Computed values

## monoclinic BaNiPtP3 (barium nickel platinum phosphide) (space group P2_1/c, no. 14)
r2SCAN meta-GGA results
remark: doubtful: it includes the strain energy of another functional's geometry
enthalpy of mixing ΔH_mix from the P21/c end members BaPt2P3 and BaNi2P3: 26.85 meV per atom

## triclinic Ba4Ni7PtP12 (barium nickel platinum phosphide) (space group P-1, no. 2)
r2SCAN meta-GGA results
remark: doubtful: it includes the strain energy of another functional's geometry
enthalpy of mixing ΔH_mix from the P21/c end members BaPt2P3 and BaNi2P3: 2.347 meV per atom